First-principles data

trigonal LiNdSe2 (P-3m1) by r2SCAN+rVV10 (remark: 4f levels left out) -> computed band gap 1.74 eV
rhombohedral RaSnCl6 (R-3m) by r2SCAN+rVV10 -> computed band gap 2.42 eV